DFT results

DFT-LDA gives ZrPCl (P3m1) (+1.2% biaxial strain in the (0001) plane) an average volume per atom of 22.4 Å^3/atom.
PET-OMat-S (machine-learned potential) predicts that Au2Cu2In (P3m1) has an average volume per atom of 16.9 Å^3/atom.